First-principles data

crystal & symmetry & case & theory & remark & result & expt. \\
\hline
AuZn2Al & I-4m2 & - & TM & - & N(E) within ~0.2 eV of EF 0.361 states/eV per atom; average vF 9.777 10⁵ m/s & - \\
Al7Ru & P4/mmm, No. 123 & - & vdW-DF & - & N(E) within ~0.2 eV of EF 0.421 states/eV per atom & - \\
MoN & P63/mmc, No. 194 & under biaxial strain of -1.2% in the (11-20) plane & r2SCAN+SOC & - & N(E) within ~0.2 eV of EF 0.355 states/eV per atom; strain energy 7.142 meV per atom; mean biaxial stress (tension positive) -9.675 GPa & - \\
ZnPd2Ti & I4/mmm, No. 139 & - & PBEsol & - & N(E) within ~0.2 eV of EF 0.685 states/eV per atom; average vF 1.766 10⁵ m/s; Hill-averaged shear modulus GH 65.10 GPa; VRH-averaged elastic modulus E 174.2 GPa; c11 217.2 GPa; c12 168.8 GPa & - \\
alpha-IrV & - & uniaxial strain ε = +2.4% along [010] & AM05 & - & N(E) within ~0.2 eV of EF 0.735 states/eV per atom; average vF 2.472 10⁵ m/s & - \\
CuPtTi & P-6m2, No. 187 & - & BLYP & - & N(E) within ~0.2 eV of EF 1.057 states/eV per atom; average vF 3.857 10⁵ m/s & - \\
Ti4BN3 & Pm-3m & on the lattice of Zr4BN3 & v2-sregTM & - & N(E) within ~0.2 eV of EF 0.488 states/eV per atom & - \\
GaNi2Mn & P4/mmm, No. 123 & at the lattice parameters of MnIr2Ga & PBEsol & - & N(E) within ~0.2 eV of EF 0.680 states/eV per atom; average vF 3.550 10⁵ m/s; spin polarisation near the Fermi level -39.01 %; maximum local spin moment 3.697 Bohr magnetons & unstrained GaNi2Mn (L2_1, Fm-3m): ordered moment = 2.74 μB (for Mn, extrapolated to 0 K by fit, polarised neutron scattering) \\
Ag2Cu3Ni & P-3m1, No. 164 & uniaxial strain ε = -1% along [0001] & optB88-vdW & - & N(E) within ~0.2 eV of EF 0.478 states/eV per atom; strain energy 0.611 meV per atom; tension-positive uniaxial stress -1.765 GPa & - \\
NiPt2Fe & P4/mmm, No. 123 & uniaxial strain ε = -2.25% along [001] & r²SCAN & - & N(E) within ~0.2 eV of EF 0.574 states/eV per atom; average vF 4.318 10⁵ m/s; spin polarisation near the Fermi level -56.49 %; maximum local spin moment 3.488 Bohr magnetons; strain energy 3.907 meV per atom; tension-positive uniaxial stress -4.122 GPa & - \\
AlBNP & Pmm2, No. 25 & uniaxial strain ε = +1.2% along [001] & optB86b-vdW & - & N(E) within ~0.2 eV of EF 0.173 states/eV per atom; average vF 8.086 10⁵ m/s & - \\
Mo3TaZr2 & P2/m, No. 10 & - & HSE06 & - & N(E) within ~0.2 eV of EF 0.908 states/eV per atom & - \\
Ir7Mo & Fm-3m, No. 225 & - & HSE06 & - & N(E) within ~0.2 eV of EF 0.580 states/eV per atom; Hill-averaged shear modulus GH 264.5 GPa; VRH-averaged elastic modulus E 647.2 GPa; c11 666.3 GPa; c12 251.8 GPa; c44 311.3 GPa & - \\
Cs3AgTe & P63/m & - & HSE12s & doubtful & N(E) within ~0.2 eV of EF 0.342 states/eV per atom & - \\
AlZnMg6 & Amm2, No. 38 & - & PBEsol & - & N(E) within ~0.2 eV of EF 0.371 states/eV per atom & - \\
HfPt2Cu & I4/mmm & - & r2SCAN+SOC & - & N(E) within ~0.2 eV of EF 0.354 states/eV per atom; average vF 5.957 10⁵ m/s & - \\
AuNi4 & R-3m, No. 166 & at p = 2 GPa & HSE06 & doubtful: the cell isn't fully relaxed & N(E) within ~0.2 eV of EF 0.460 states/eV per atom; spin polarisation near the Fermi level -51.41 %; maximum local spin moment 1.054 Bohr magnetons & - \\
Sn2Cu2Ni3Co & Fmmm, No. 69 & - & r²SCAN & - & N(E) within ~0.2 eV of EF 0.419 states/eV per atom & - \\
AuIr3Sr2 & R-3m, No. 166 & - & HISS & - & N(E) within ~0.2 eV of EF 0.628 states/eV per atom & - \\
W2Ta3 & R-3m, No. 166 & - & LDA & - & N(E) within ~0.2 eV of EF 0.804 states/eV per atom & - \\
ZrTa2Ge6 & C222, No. 21 & - & PBEsol & - & N(E) within ~0.2 eV of EF 0.257 states/eV per atom; Hill-averaged shear modulus GH 113.2 GPa; VRH-averaged elastic modulus E 272.1 GPa; Poisson's ratio (Voigt–Reuss–Hill average) 0.202; polycrystalline longitudinal elastic wave velocity vl 5.492 km/s; polycrystalline shear wave velocity 3.356 km/s & - \\
Ag5Si & P-62m, No. 189 & - & MN12-SX & - & N(E) within ~0.2 eV of EF 0.292 states/eV per atom & - \\
Cu2GeSTe2 & Imm2, No. 44 & uniaxial strain ε = -1.5% along [001] & HSE06 & - & N(E) within ~0.2 eV of EF 0.131 states/eV per atom; strain energy 0.658 meV per atom; tension-positive uniaxial stress -0.540 GPa & - \\
PdPtRhY & Pmmm, No. 47 & - & WC & - & N(E) within ~0.2 eV of EF 1.091 states/eV per atom; average vF 3.287 10⁵ m/s & - \\